{"compound": "Ti_i near the SiO2/Si(001) interface in model 2", "system": "1.0 Å into the Si from interface 1, bonded to 3 O + 1 Si at charge +2, bonded to 3 O + 1 Si at charge -1", "method": "HSE06", "remark": "one site in one model", "total spin magnetization in charge state 0 [μ_B]": 0.00, "d_min of the Ti atom (bond to O, q = 0) [Å]": 1.778, "partial charge of the titanium atom from intrinsic atomic orbitals, charge state 0 [e]": 1.25}
{"compound": "amorphous In-Ga-Zn oxide (In:Ga:Zn = 2:3:1)", "system": "O atom (bonded to 2 In and 1 Ga; 2.88 Å from the defect) at an O vacancy holding two H (charge 0; as two H on metals; the missing O was bonded to 1 In and 2 Ga; nearest metals Ga at 2.0 Å, In at 2.1 Å, Ga at 2.5 Å, In at 3.0 Å and Ga at 3.4 Å)", "method": "LAK on r²SCAN geometries", "remark": "such values missed their lab check; a learned potential made the glass", "¹⁷O quadrupole coupling constant (C_Q) [MHz]": 4.75}
{"compound": "surface reaction cyclo[C(O)CCH2CHCCCH2CH2](ads) → cyclo[C(O)CCHCHCCCH2CH2](ads) + H(ads) on Ir(100)", "method": "harmonic transition-state theory on r²SCAN+rVV10//rev-vdW-DF2", "remark": "the same calculation in rev-vdW-DF2 missed its lab check on barriers", "log10(kf/s⁻¹) at 200 °C": 7.9, "log10(kf/s⁻¹) at 300 °C": 8.9, "log10(kf/s⁻¹) at 400 °C": 9.6, "log10 of the reverse rate coefficient in s⁻¹ per surface site at 300 °C, for unit coverages of the reacting species": 5.6}
{"compound": "rutile SnO2", "system": "Cr dopant on a Sn site, spin magnetic moments of 2 and 3 μB in charge states 0 and -1, respectively", "method": "r²SCAN", "remark": "this method missed its lab check", "(0/-) thermodynamic transition level above the valence band edge [eV]": 1.28, "(0/-) thermodynamic transition level below the conduction band edge [eV]": 0.50}